First-principles data

| compound | symmetry | case | method | remark | result |
|---|---|---|---|---|---|
| zinc-blende gallium(III) arsenide | F-43m, #216 | (V(Ga) + Sn(Ga)) complex, charge 0, spin 1, about Cs symmetry, nucleus: As with 3 Ga at 2.44 to 2.46 Å, with the most spin | PBEsol on HSE06 geometries | probably depends on the cell's size | ∫(ρ↑ − ρ↓) dV over the atom's Voronoi cell 0.258 electrons |
| TiO2/ZrO2 superlattice (anatase structure, (001) orientation) | - | C2/c symmetry, alternating blocks of 2 and 1 cation planes, mechanically free | DD-PBE0 on r2SCAN+rVV10 geometries | not checked against measurements | calculated band-gap energy 4.02 eV |
| bilayer of GaSe-type GaInS2 (S-Ga-In-S from the bottom) on GaSe-type GaInS2 (S-In-Ga-S from the bottom) sliding from AbbA BccB to AbbA CaaC stacking | - | stacking notation starts at the bottom, capitals mark anions | rev-vdW-DF2 | not checked against measurements | fixed lattice constant (a = a_monolayer) 3.734 Å; change in the electrostatic potential discontinuity, top-side minus bottom-side vacuum 13.1 mV; switchable vertical polarization in 2D (half the absolute difference in areal dipole density between the two states) 0.058 pC/m; max. interlayer shear stress 330 MPa; monolayer 2D elastic constant C11 68.9 N/m; monolayer 2D elastic constant C12 17.7 N/m |
| fragmentation of surface-bound Mo(NH)(PF3)4 into surface-bound Mo(NH)(PF3)3 and PF3 on the (001) face of beta-Mo2N terminated by molybdenum and nitrogen | - | - | rev-vdW-DF2 | further bonds break past the saddle | d(Mo–P) at the transition state for the bond being cleaved 3.65 Å; modulus of the imaginary harmonic frequency of the transition structure on a rigid slab 80 1/cm; net QTAIM charge on the adsorbate in the transition state -2.01 e; change in forward activation energy on including zero-point energy -0.04 eV |